| Crystal | Symmetry | lab value | Method | Remark | Result |
|---|---|---|---|---|---|
| hambergite (Be2(BO3)(OH)) | - | refractive index = 1.591 (hambergite, at 589 nm, single tabulated index), size of the birefringence = 0.072 (hambergite, single crystal, at 589 nm, natural mineral) | r2SCAN0 | of the electrons alone, at long wavelengths | index of refraction (n) 1.56; optical birefringence 0.0677 |
| tetragonal cerium boride CeB4 | P4/mbm | a = 7.21, c = 4.09 Å (D1e) | vdW-DF3-opt2 | - | unit-cell parameter a 7.155 Å; lattice parameter c 4.062 Å |
| monoclinic MoO2 | - | - | r2SCAN+U | - | net magnetization 0.7 Bohr magnetons per atom |
| farringtonite Mg3(PO4)2 | - | formation enthalpy = -3780.7 kJ/mol (298 K) | BEEF-vdW, with its ensemble's spread | - | formation energy -2.7 eV/atom |